Within vdW-DF3-opt2, the (110) surface of Cd2OSe in I-42d (7.9 Å film) is found to have a calculated VBM–CBM gap of 0.71 eV.

SnGe2SiS8 in P2 was studied in revPBE0, where its mean atomic volume equals 26.3 A^3/atom.

Within HISS, Be3ZnO4(100) in I-42m (6.0 Å thick) is found to have a calculated VBM–CBM gap of 2.29 eV.

Within DFT (r2SCAN), the (11-20) surface of BaGa in P63/mmc (14.0 Å film) is found to have a specific surface energy of 0.59 J/m2.

Within DFT (PBEsol), the (11-20) surface of MgYbGa4 in P-6m2 (6.5 Å film) is found to have a DOS within ~0.2 eV of EF of 0.768 states/eV per atom.

The (001) face of cobalt phosphoselenide (CoPSe) in P213 (13.8 Å thick) was studied in DFT (r2SCAN), where its ionisation energy equals 5.22 eV.

Germanium on the arsenic site (site 4 of 4) in BiAs2S4 in P1 (1 out of 8) was studied in DFT (r2SCAN), where its substitution energy equals 0.56 eV.

Within r²SCAN+D3(BJ), InGa3N2As2(010) in Cm (5.4 Å thick) is found to have a calculated VBM–CBM gap of 0.62 eV.